DFT results

| Crystal | Space group | experiment | Method | Remark | Energy of formation [eV/atom] |
|---|---|---|---|---|---|
| Mo3Ru5 | P-6m2 | - | rev-vdW-DF2 | doubtful: it includes the strain energy of another functional's geometry | 0.05 |
| GaSeS | Pmna | - | PET-MAD-S 1.6 (machine-learned potential) | - | -0.58 |
| TiTa2Si2C5 | P3m1 | - | HSE | - | -0.13 |
| TaHfV2N4 | Pmm2 | - | r²SCAN+SOC | - | -1.32 |
| Cd2Ga2S5 | P-3m1 | - | LDA | - | -0.74 |
| Li2CdCl2Br2 | Cmmm | - | LDA | doubtful: it includes the strain energy of another functional's geometry | -1.58 |
| PtZr3SSe7 | P3m1 | - | rVV10 | - | -1.12 |
| YCu3Sb2 | P-3m1 | - | HSE | - | -0.47 |
| Cd2Zn5S5Te2 | R3m | - | vdW-DF2 | - | -0.72 |
| nickel disilicide | Cmce | NiSi2 (Fm-3m): formation enthalpy = -87 kJ/mol | rVV10 | - | -0.18 |
| BaAu2P4 | I4/mmm | - | HSE | - | -0.40 |
| Ca2PtNi3 | R-3m | - | r²SCAN-L | - | -0.44 |
| Ac4N2Se3 | C2/m | - | MACE-MPA-0 (machine-learned potential) | doubtful: it relaxed to a cell whose proportions differ from the given one's by over 8% | -1.77 |
| BaLa2Ni | R3m | - | HSE | - | -0.09 |
| Sn3CuO4 | Amm2 | - | LAK | doubtful: it includes the strain energy of another functional's geometry | -1.23 |
| Ge3SnO6 | R-3 | - | r²SCAN | doubtful | -1.29 |
| K2PtS2 | Cmc21 | - | rev-vdW-DF2 | - | -1.02 |
| ordered W0.5Mo0.5O3 | R3m | - | mBEEF | - | -2.20 |
| ZrCuAuZn | F-43m | - | HSE | doubtful: it includes the strain energy of another functional's geometry | -0.38 |
| VCrW | I4mm | - | RPA@r²SCAN | - | -0.04 |
| LuTaN2 | P63/mmc | - | LDA | - | -1.93 |
| Ni3PtSi8 | Pm-3m | - | OFR2 | - | -0.35 |
| Mg3Sc4Ru | P4/mmm | - | SOGGA11 | - | -0.21 |
| RbCs2As | Fm-3m | - | vdW-DF3-opt1 | - | -0.33 |
| InGa4P3As2 | R3m | - | GGA-PBEsol | - | -0.31 |
| CaZrIr2 | P4/mmm | - | SOGGA | - | -0.54 |
| CaGa3Al | I4mm | - | GGA-PBEsol | - | -0.34 |
| Ba2MnO2Cl2 | I4/mmm | - | HSE | not the ground state; doubtful: it includes the strain energy of another functional's geometry | -2.51 |
| V4Rh4Ga2BiSb | I-4 | - | PET-MAD-S 1.6 (machine-learned potential) | - | -0.29 |
| YSbO4 | Cmmm | - | RPA@r²SCAN | - | -2.55 |
| MgCdHg3Te5 | R3m | - | r²SCAN+rVV10 | doubtful: it includes the strain energy of another functional's geometry | -0.39 |
| Ti2AlCu | P4/mmm | - | RPA@r²SCAN | - | -0.22 |